DFT results

compound & symmetry & case & theory & interatomic separation r(Bi-N) for the 3 N atoms closest to Bi [angstrom] & harmonic bismuth–nitrogen stretch constant for the 3 closest nitrogen atoms [eV/Å²] & separation between bismuth and its 4th closest neighboring nitrogen atom [angstrom] & Bi–N stretching force constant for the 4th nearest N atom [eV/Å²] \\
\hline
wurtzite AlN & P63mc & Bi on Al's site, neutral & r2SCAN & 2.24 & 9.6 & 2.35 & 5.5 \\